At the TASK level, W_In + H near the a-Al2O3/bixbyite-In2O3(001) interface (site in bixbyite In2O3, depth 0.9 Å, origin at interface 1) (remark: one site in one model; shallow levels aren't counted; the passivant doesn't stay bonded at the defect; its depth differs with its charge) shows an energetically favoured defect charge with the Fermi level at the VB edge of bixbyite-type In2O3 of 4 e and a lowest-energy charge state when the Fermi level lies at the conduction band edge of bixbyite In2O3 of 1 e.